{"compound": "Heusler Ru2HfSn", "space_group": "Fm-3m", "method": "GGA-PBEsol", "mean atomic volume [Å^3/atom]": 16}
{"compound": "Al3Ga3As2Sb4", "space_group": "Cm", "system": "-1.6% biaxial strain in the (100) plane", "method": "PET-OMat-S (machine-learned potential)", "mean atomic volume [Å^3/atom]": 27}
{"compound": "ordered Ga0.75Al0.25N", "space_group": "P3m1", "method": "GFN1-xTB (tight binding)", "mean atomic volume [Å^3/atom]": 13}
{"compound": "Ni2WTi", "space_group": "P4/mmm", "method": "WC", "remark": "doubtful", "magnetization M [μB/atom]": 0.0}
{"compound": "Si2GeC", "space_group": "P-4m2", "method": "GGA-PBEsol", "mean atomic volume [Å^3/atom]": 15}
{"compound": "CaFCl", "space_group": "P6_3/mmc", "system": "+1% biaxial strain in the (11-20) plane", "method": "HSE06@PBE", "calculated band gap [eV]": 7.1}
{"compound": "Ge2Bi2Te5", "space_group": "Cm", "method": "LDA", "mean atomic volume [Å^3/atom]": 31}
{"compound": "Al2CuPtCo2", "space_group": "P-4m2", "method": "GGA-PBEsol", "density of states N(E) averaged over approximately E_F ± 0.2 eV [states/eV per atom]": 1.229, "spin polarization near E_F [%]": -65.37, "max. atomic spin moment m_s [μB]": 1.417}